PBEsol on HSE06 geometries predicts that a B–Al defect pair (B(Ga)–Al(Ga)) in GaN (charge +1, spin 1/2, about Cs symmetry, nucleus: N with 1 Al at 1.89 Å and 2 Ga at 1.94 Å, with the most spin) has an isotropic hyperfine parameter A_iso of ¹⁴N of 17.6 MHz, a ¹⁴N anisotropic hyperfine constant b (A∥ = a + 2b) of 27.2 MHz, a ¹⁴N quadrupole coupling constant e²qQ/h of 3.16 MHz and a Voronoi spin population of the atom of 0.597 electrons. DD-PBE0 on HSE06 geometries predicts that a vacancy–Ga defect pair (Vac(N)–Ga(Al)) in AlN (charge -2, spin 1/2, about Cs symmetry, nucleus: N with 4 Al at 1.88 to 2.01 Å, 2.01 Å from the atom with the most spin, mean of 2 alike) has an isotropic hyperfine parameter A_iso of ¹⁴N of 17.4 MHz, a ¹⁴N anisotropic hyperfine constant b (A∥ = a + 2b) of 1.35 MHz, a ¹⁴N quadrupole coupling constant e²qQ/h of 0.48 MHz and a Voronoi spin population of the atom of 0.033 electrons. PBEsol on HSE06 geometries predicts that a N–F defect pair (N(O)–F(O)) in rutile SnO2 (P42/mnm) (charge +1, spin 1/2, about C2v symmetry, nucleus: N with 3 Sn at 2.09 to 2.15 Å, part of the defect and with the most spin) has an isotropic hyperfine parameter A_iso of ¹⁴N of 23.9 MHz, a ¹⁴N anisotropic hyperfine constant b (A∥ = a + 2b) of 37.5 MHz, a ¹⁴N quadrupole coupling constant e²qQ/h of 3.21 MHz and a Voronoi spin population of the atom of 0.846 electrons. DD-PBE0 on HSE06 geometries gives F on O's site next to N on O's site in α-Al2O3 (R-3c) (charge -1, spin 1/2, about C1 symmetry, nucleus: N with 4 Al at 1.83 to 1.90 Å, part of the defect, 3.24 Å from the atom with the most spin) (remark: this charge is never the stable one) an isotropic hyperfine parameter A_iso of ¹⁴N of 11.9 MHz, a ¹⁴N anisotropic hyperfine constant b (A∥ = a + 2b) of 0.80 MHz, a ¹⁴N quadrupole coupling constant e²qQ/h of -0.66 MHz and a Voronoi spin population of the atom of 0.023 electrons. r2SCAN on HSE06 geometries predicts that a vacancy–N defect pair (Vac(Ga)–N(P)) in GaP (charge -2, spin 1/2, about C1 symmetry, nucleus: N with 3 Ga at 1.91 Å, part of the defect, 4.11 Å from the atom with the most spin) (remark: in a test radical the isotropic part was over 25% off the all-electron value) has an isotropic hyperfine parameter A_iso of ¹⁴N of 0.04 MHz and a ¹⁴N anisotropic hyperfine constant b (A∥ = a + 2b) of 0.16 MHz. HSE06 predicts that Co on Si's site in Si2N2O (Cmc21) (charge +1, spin 3, about C1 symmetry, nucleus: N with 2 Si at 1.75 to 1.76 Å and 1 Co at 1.91 Å, 1.91 Å from the atom with the most spin) has an isotropic hyperfine parameter A_iso of ¹⁴N of 10.8 MHz, a ¹⁴N anisotropic hyperfine constant b (A∥ = a + 2b) of 4.66 MHz, a ¹⁴N quadrupole coupling constant e²qQ/h of 3.28 MHz, an electric field gradient asymmetry parameter of 0.22, a Voronoi spin population of the atom of 0.798 electrons and a s-projected spin magnetization within the atom's PAW sphere of 0.031 electrons. PBEsol on HSE06 geometries gives Mg on Si's site next to Si on N's site in β-Si3N4 (P63/m) (charge 0, spin 1/2, on the N site with 3 Si at a mean 1.73 Å, about Cs symmetry, nucleus: N with 3 Si at 1.72 to 1.77 Å, 4.57 Å from the atom with the most spin) an isotropic hyperfine parameter A_iso of ¹⁴N of 37.0 MHz, a ¹⁴N anisotropic hyperfine constant b (A∥ = a + 2b) of 3.90 MHz, a ¹⁴N quadrupole coupling constant e²qQ/h of -1.85 MHz and a Voronoi spin population of the atom of 0.088 electrons. DD-PBE0 on HSE06 geometries predicts that a Si-for-B substitution in h-BN (P63/mmc) (at the measured lattice, charge 0, spin 1/2, about C3v symmetry, nucleus: N with 2 B at 1.43 Å and 1 Si at 1.69 Å, 1.69 Å from the atom with the most spin, mean of 3 alike) has an isotropic hyperfine parameter A_iso of ¹⁴N of 19.5 MHz, a ¹⁴N anisotropic hyperfine constant b (A∥ = a + 2b) of 3.50 MHz, a ¹⁴N quadrupole coupling constant e²qQ/h of -1.30 MHz and a Voronoi spin population of the atom of 0.066 electrons. r2SCAN on HSE06 geometries predicts that a N–Ca defect pair (N(O)–Ca(Hf)) in m-HfO2 (charge 0, spin 1/2, on the O site with 3 Hf at a mean 2.08 Å, about C1 symmetry, nucleus: N with 1 O at 1.37 Å, 2 Hf at 2.28 to 2.40 Å and 1 Ca at 2.43 Å, part of the defect and with the most spin) (remark: in a test radical the isotropic part was over 25% off the all-electron value) has an isotropic hyperfine parameter A_iso of ¹⁴N of 49.8 MHz and a ¹⁴N anisotropic hyperfine constant b (A∥ = a + 2b) of 37.0 MHz. DD-PBE0 on HSE06 geometries gives N on O's site next to a vacancy of Mg in MgO (Fm-3m) (charge +1, spin 1, about Cs symmetry, nucleus: N with 1 O at 1.30 Å and 1 Mg at 2.17 Å, part of the defect and with the most spin) an isotropic hyperfine parameter A_iso of ¹⁴N of 41.7 MHz, a ¹⁴N anisotropic hyperfine constant b (A∥ = a + 2b) of -20.9 MHz, a ¹⁴N quadrupole coupling constant e²qQ/h of 2.41 MHz and a Voronoi spin population of the atom of 1.432 electrons. PBEsol on HSE06 geometries predicts that a N–Al defect pair (N(O)–Al(Hf)) in HfZrO4 (Pc) (polar orthorhombic phase, Hf and Zr in alternate (001) planes, charge +3, spin 1/2, on the O site with 2 Hf and 1 Zr at a mean 2.11 Å, about C1 symmetry, nucleus: N with 2 O at 1.32 to 1.34 Å and 1 Al at 1.94 Å, part of the defect and with the most spin) has an isotropic hyperfine parameter A_iso of ¹⁴N of 27.0 MHz, a ¹⁴N anisotropic hyperfine constant b (A∥ = a + 2b) of 30.7 MHz, a ¹⁴N quadrupole coupling constant e²qQ/h of 4.74 MHz and a Voronoi spin population of the atom of 0.516 electrons. r2SCAN on HSE06 geometries predicts that a vacancy–N defect pair (Vac(O)–N(O)) in hexagonal La2O3 (charge 0, spin 1/2, on the O site with 6 La at a mean 2.73 Å and the O site with 4 La at a mean 2.39 Å, about Cs symmetry, nucleus: N with 4 La at 2.33 to 2.41 Å, part of the defect, 4.62 Å from the atom with the most spin) (remark: in a test radical the isotropic part was over 25% off the all-electron value) has an isotropic hyperfine parameter A_iso of ¹⁴N of 1.09 MHz and a ¹⁴N anisotropic hyperfine constant b (A∥ = a + 2b) of 0.36 MHz.